Computed values

r²SCAN predicts that a neutral U vacancy (V_U) in UAs (Fm-3m) (32-atom supercell, As-rich conditions) (remark: doubtful: it includes the strain energy of another functional's geometry) has a formation energy of 0.13 eV.

vdW-DF-cx predicts that a neutral Cd vacancy (V_Cd) in Pb2CdSe2Te (P-3m1) (24-atom supercell, referenced to the pure elements) (remark: doubtful: it includes the strain energy of another functional's geometry) has a formation energy of 2.14 eV.

r²SCAN gives a neutral Pd vacancy (V_Pd) (site 3 of 5) in WPd12Sn3 (P4/mmm) (32-atom supercell, referenced to the pure elements) a formation energy of 1.29 eV.

r2SCAN+D3(BJ) gives a neutral P-on-Si antisite defect (P_Si) in a sheet of SiP (64-atom supercell, P-rich conditions) a formation energy of 1.29 eV.

optB86b-vdW gives a neutral Al-on-Ga antisite defect (Al_Ga) (site 4 of 4) in InGa4AlP6 (Pmm2) (24-atom supercell, referenced to the pure elements) (remark: doubtful: it includes the strain energy of another functional's geometry) a formation energy of -0.48 eV.

HSE gives the neutral N interstitial (N_i) in CaPdIn5 (P4/mmm) (28-atom supercell, referenced to the pure elements) (remark: doubtful: it includes the strain energy of another functional's geometry) a formation energy of 0.98 eV.

r²SCAN gives a neutral Cl vacancy (Vac_Cl) in TlGeVCl6 (P312) (27-atom supercell, referenced to the pure elements) a formation energy of 1.90 eV.

r²SCAN gives a neutral Ti-on-Ta antisite defect (Ti_Ta) in K3TiTa2O9 (P-3m1) (30-atom supercell, referenced to the pure elements) a formation energy of 2.44 eV.

vdW-DF-cx predicts that a neutral C vacancy (V_C) in AgNCO (R-3) (24-atom supercell, referenced to the pure elements) has a formation energy of 0.25 eV.

r2SCAN+SOC gives a neutral V vacancy (next to 8 V) in V3Ru (Fm-3m) (32-atom cell, Ru-rich) a formation energy of 1.98 eV.

r²SCAN gives a neutral Ge vacancy in SrNiSn2Ge (I4mm) (25-atom cell, from the pure elements) a formation energy of 1.24 eV.

r²SCAN gives a neutral Y-on-Sc antisite defect (Y_Sc) in YScAl2N4 (C2/m) (32-atom supercell, referenced to the pure elements) a formation energy of 1.19 eV.